[r2SCAN+rVV10 and r2SCAN] ZnHgTe2 (space group Pmn2_1): largest shear thickness coupling k2 = 0.2 %, largest clamped film e31f = 0.11 C/m², largest harvesting figure = 0.1 GPa
[DFT (r2SCAN)] MgAl4S7 (space group Pmn21): largest shear thickness coupling k2 = 8.3 %, largest clamped film e31f = 0.38 C/m², largest harvesting figure = 1.9 GPa
[DFT (r2SCAN)] Be2Nd2SiO7 (space group P-42_1m): largest shear thickness coupling k2 = 2.0 %, largest clamped film e31f = 0.45 C/m², largest harvesting figure = 2.3 GPa
[DFT (r2SCAN)] Ag2SrSiS4 (space group I222): largest shear thickness coupling k2 = 0.9 %, largest clamped film e31f = 0.16 C/m², largest harvesting figure = 0.23 GPa
[DFT (r2SCAN)] Ca4Hf4O11 (space group Pm): largest shear thickness coupling k2 = 0.7 %, largest clamped film e31f = 0.38 C/m², largest harvesting figure = 0.51 GPa
[r2SCAN+rVV10 and r2SCAN] BeMgTe2 (space group P-4m2): largest shear thickness coupling k2 = 0.3 %, largest clamped film e31f = 0.08 C/m², largest harvesting figure = 0.09 GPa
[DFT (r2SCAN)] ZnZrNb2O8 (space group P2): largest shear thickness coupling k2 = 18.3 %, largest clamped film e31f = 2.29 C/m², largest harvesting figure = 13.5 GPa
[r2SCAN+rVV10 and r2SCAN] SnBa4Te5 (space group I4): largest shear thickness coupling k2 = 0.8 %, largest clamped film e31f = 0.20 C/m², largest harvesting figure = 0.18 GPa
[r2SCAN+rVV10 and r2SCAN] CdHg2MgS4 (space group I-42m): largest shear thickness coupling k2 = 11.1 %, largest clamped film e31f = 0.67 C/m², largest harvesting figure = 3.7 GPa
[DFT (r2SCAN)] beta-Li3AsO4: largest shear thickness coupling k2 = 8.0 %, largest clamped film e31f = 0.55 C/m², largest harvesting figure = 5.4 GPa
[DFT (r2SCAN)] Cu2SiSeS2 (space group Imm2): largest shear thickness coupling k2 = 0.2 %, largest clamped film e31f = 0.12 C/m², largest harvesting figure = 0.1 GPa
[r2SCAN+rVV10 and r2SCAN] SiSe2 (space group I-42d): largest shear thickness coupling k2 = 0.3 %, largest clamped film e31f = 0.12 C/m², largest harvesting figure = 0.18 GPa
[DFT (r2SCAN)] WZn3N4 (space group I-42m): largest shear thickness coupling k2 = 1.2 %, largest clamped film e31f = 0.38 C/m², largest harvesting figure = 1.3 GPa
[DFT (r2SCAN)] GaSi3C3N (space group Pm): largest shear thickness coupling k2 = 0.5 %, largest clamped film e31f = 0.27 C/m², largest harvesting figure = 0.8 GPa
[DFT (r2SCAN)] Al2CaSr5O8F2 (space group Fmm2): largest shear thickness coupling k2 = 0.8 %, largest clamped film e31f = 0.37 C/m², largest harvesting figure = 0.97 GPa
[r2SCAN+rVV10 and r2SCAN] BaAg2ZrS4 (space group I222): largest shear thickness coupling k2 = 2.8 %, largest clamped film e31f = 0.30 C/m², largest harvesting figure = 0.74 GPa
[DFT (r2SCAN)] Ti3MgLa2Sr2O12 (space group P1): largest shear thickness coupling k2 = 9.7 %, largest clamped film e31f = 2.50 C/m², largest harvesting figure = 6.5 GPa
[r2SCAN+U and HSE06] CoNa2GeO4 (space group Pc): largest shear thickness coupling k2 = 23.3 %, largest clamped film e31f = 1.09 C/m², largest harvesting figure = 18.1 GPa
[r2SCAN+rVV10 and r2SCAN] CdMg3Se4 (space group P-43m): largest shear thickness coupling k2 = 3.5 %, largest clamped film e31f = 0.25 C/m², largest harvesting figure = 1.0 GPa
[DFT (r2SCAN)] RhPSe (space group P2_13): largest shear thickness coupling k2 = 0.2 %, largest clamped film e31f = 0.19 C/m², largest harvesting figure = 0.2 GPa
[DFT (r2SCAN)] PdBaTeO6 (space group P312): largest shear thickness coupling k2 = 2.7 %, largest clamped film e31f = 0.52 C/m², largest harvesting figure = 2.7 GPa
[DFT (r2SCAN)] Mg4P6N12S (space group I-43m): largest shear thickness coupling k2 = 1.3 %, largest clamped film e31f = 0.29 C/m², largest harvesting figure = 1.3 GPa
[DFT (r2SCAN)] Cd4Al6O12Te (space group I-43m): largest shear thickness coupling k2 = 1.8 %, largest clamped film e31f = 0.25 C/m², largest harvesting figure = 0.98 GPa
[DFT (r2SCAN)] HP3-SiS2: largest shear thickness coupling k2 = 0.5 %, largest clamped film e31f = 0.16 C/m², largest harvesting figure = 0.4 GPa
[DFT (r2SCAN)] SmMg2H7 (space group P41212): largest shear thickness coupling k2 = 0.0 %, largest clamped film e31f = 0.03 C/m², largest harvesting figure = 0 GPa
[r2SCAN+rVV10 and r2SCAN] Re2O5(SO4)2 (space group Pba2): largest shear thickness coupling k2 = 2.9 %, largest clamped film e31f = 0.14 C/m², largest harvesting figure = 0.33 GPa
[r2SCAN+U and HSE06] V4Ca3SrO12 (space group Pm): largest shear thickness coupling k2 = 2.4 %, largest clamped film e31f = 1.37 C/m², largest harvesting figure = 3.2 GPa
[r2SCAN+rVV10 and r2SCAN] MoWTe3Se (space group P-6m2): largest shear thickness coupling k2 = 0.1 %, largest clamped film e31f = 0.14 C/m², largest harvesting figure = 0.12 GPa
[DFT (r2SCAN)] Mg4P6N12Se (space group I-43m): largest shear thickness coupling k2 = 1.5 %, largest clamped film e31f = 0.31 C/m², largest harvesting figure = 1.5 GPa
[DFT (r2SCAN)] Sc3BO6 (space group Cmc2_1): largest shear thickness coupling k2 = 3.4 %, largest clamped film e31f = 1.26 C/m², largest harvesting figure = 10.8 GPa
[DFT (r2SCAN)] TlVO2(SO4)·3H2O (space group P2_1): largest shear thickness coupling k2 = 2.5 %, largest clamped film e31f = 0.21 C/m², largest harvesting figure = 0.54 GPa
[r2SCAN+rVV10 and r2SCAN] Zn2TeSe (space group Cm): largest shear thickness coupling k2 = 0.0 %, largest clamped film e31f = 0.03 C/m², largest harvesting figure = 0 GPa